{"compound": "CDP (CsH2PO4)", "space_group": "#43", "method": "vdW-DF2", "CBM effective mass [m_0]": 0.45}